DFT results

AM05+U predicts that CaTaVO6 (space group Cm) has a harmonic mean of the directional hole effective masses of 5.259 m₀. r2SCAN+D3(BJ) predicts that SrAgAsO₄ (space group Cmcm) has a harmonic mean of the directional hole effective masses of 1.458 m₀. DFT (PBEsol) predicts that Mg₃HgS₃Se (space group Cm) has a harmonic mean of the directional hole effective masses of 0.595 m₀, a polycrystalline shear modulus in the Voigt-Reuss-Hill approximation of 16.07 GPa, a Hill Young's modulus EH of 43.95 GPa, a νH of 0.367 and a longitudinal wave speed cL in a polycrystal of 4.448 km s⁻¹. r2SCAN meta-GGA gives RbKLi₂Te₂ (rubidium potassium lithium telluride) (space group P4mm) (remark: doubtful) a harmonic mean of the directional hole effective masses of 0.864 m₀. DFT (PBEsol) gives Ca₂AuP (calcium gold phosphide) (space group Fm3̄m) (remark: doubtful: the gap is so narrow that the bands may be inverted) a harmonic mean of the directional hole effective masses of 0.075 m₀. r2SCAN meta-GGA predicts that ZrSnTe₄ (zirconium tin telluride) (space group I4̄) has a harmonic mean of the directional hole effective masses of 0.529 m₀. GFN1-xTB (tight binding) predicts that NaAg₄Br₅ (sodium silver bromide) (space group I4/mmm) (remark: doubtful) has a harmonic mean of the directional hole effective masses of 1.557 m₀. M11-L gives KAsS2 (space group P-3m1) a harmonic mean of the directional hole effective masses of 0.961 m₀ and a median of the optical transition energies of 3.599 eV.